Computed values

- orthorhombic barium titanate in Amm2, no. 38, under biaxial strain of +1% in the (001) plane: PET-OMAD-S (machine-learned potential) energy relative to the unstrained cell 2.563 meV/atom, mean in-plane stress, positive in tension 3.147 GPa
- monoclinic Hf2Nb2CN3 in Pm, no. 6, under biaxial strain of -0.75% in the (001) plane: PET-OMat-S (machine-learned potential) energy relative to the unstrained cell 1.862 meV/atom, mean in-plane stress, positive in tension -3.366 GPa